Computed values

According to r²SCAN, Ca3CuSi5 (P-62m) has a volume of 20.1 Å³ per atom.
According to r²SCAN, Al3FeGe2Y3 (#189) has a density of 5.19 g/cm³, an energy above competing phases of -8 meV/atom, a cohesive energy of 4.66 eV/atom and a states at Fermi level of 0.09 per eV per atom.
At the r²SCAN+rVV10 level, Ba2Ge (Fm-3m) shows a density of 4.58 g/cm³, an energy above competing phases of 54 meV/atom and a cohesive energy of 3.45 eV/atom.
According to r²SCAN, Ru9V2W (#160) has a bulk modulus of 301 GPa.
At the r²SCAN level, La2ThTi2N6 (I4/mmm) (no spin) shows a bulk modulus of 182 GPa.
At the r²SCAN level, AsCuF7 (#74) shows an energy to give off F2 of 4.58 eV per molecule and a mass that the first step gives off as F2 of 14.0 %.
At the r²SCAN+U+rVV10 level, TiBO3 (C2/c) (remark: the magnetic order is undecided) shows a largest atomic moment of 0.74 μB, a magnetisation of 0.00 T and a lead of parallel spins over the best other order of 0.0 meV per magnetic atom.
According to r²SCAN, Ca2CuO3 (#71) has a largest atomic moment of 0.48 μB, a magnetisation of 0.00 T and a lead of parallel spins over the best other order of -84 meV per magnetic atom. In the lab, Ca2CuO3 (Immm) shows an ordered moment of 0.1 μB (for Cu, approximate value).
At the r²SCAN+U level, BaCr2O4 (#11) shows a net magnetic moment of 0.00 μB per atom.
At the r²SCAN level, Cu4FeGe2S7 (#5) shows a net magnetic moment of 0.00 μB per atom.
At the r²SCAN+rVV10 level, CGd2La4Pb2 (#139) shows a shear modulus of 29 GPa and a Young's modulus of 74 GPa.
According to r²SCAN+rVV10, Rb5AuBi2 (R-3m) has a density of 5.20 g/cm³, an energy above competing phases of -19 meV/atom and a cohesive energy of 2.13 eV/atom.
At the GGA-PBE level, AgBa2BiO6 (R-3) shows a formation energy of -1.45 eV per atom.
According to r²SCAN+U, F6MnU (#225) has a net magnetic moment of 0.88 μB per atom.
According to r²SCAN, HfO3Sn (#160) has a net magnetic moment of 0.00 μB per atom.
At the HSE level, C2H2N3Cl (Cmc21) shows a calculated least direct gap of 5.57 eV.
At the HSE level, Cs2Po2Pt (#71) shows a calculated band gap of 1.32 eV.
At the GGA-PBE level, O4Pd2Tl (#88) shows a net magnetic moment of 0.00 μB per atom.
At the r²SCAN+rVV10 level, I8PtSn (#5) shows a volume of 37.5 Å³ per atom.
At the r²SCAN level, Ni9Zn7B4 (Cm) shows a net magnetic moment of 0.00 μB per atom.
According to r²SCAN, NaSi2O4(OH)·H2O (#43) has a density of 2.29 g/cm³, an energy above competing phases of -7 meV/atom and a cohesive energy of 5.05 eV/atom. Experiment gives it a density of 2.26 g/cm³ (grumantite, X-ray density from cell).
According to r²SCAN+U, Cl4I2MoSc (#51) has a volume of 33.9 Å³ per atom.
At the r²SCAN level, Rb3Ni2O4 (Cmcm) shows a formation energy of -1.36 eV per atom.
According to r²SCAN, Al3LaPd2 (#191) has a density of 6.45 g/cm³, an energy above competing phases of -39 meV/atom, a cohesive energy of 4.70 eV/atom and a states at Fermi level of 0.45 per eV per atom.
At the r²SCAN+rVV10 level, 1T-MnSe2 (#164) shows a density of 5.66 g/cm³, an energy above competing phases of -38 meV/atom, a cohesive energy of 3.64 eV/atom and a states at Fermi level of 0.28 per eV per atom.
According to r²SCAN, GeO4Ru (#109) has a calculated least direct gap of 0.73 eV.
According to r²SCAN, CuMn5Na4O10 (#12) has a largest atomic moment of 3.23 μB, a magnetisation of 0.00 T and a lead of parallel spins over the best other order of -68 meV per magnetic atom.
At the r²SCAN+U level, CrF6KTi (#99) shows a density of 3.05 g/cm³ and an energy above competing phases of 30 meV/atom.
At the r²SCAN level, Ag2Cu3Gd12Ru2 (#44) shows a calculated band gap of 0.00 eV.
According to r²SCAN, AlAuNb (#91) has a formation energy of -0.39 eV per atom.
According to GGA-PBE, Cs3F6Mo (#166) has a net magnetic moment of 0.30 μB per atom.
According to GGA-PBE, VW3Zr2 (#166) has a density of 11.97 g/cm³, an energy above competing phases of -14 meV/atom, a cohesive energy of 7.29 eV/atom and a states at Fermi level of 0.67 per eV per atom.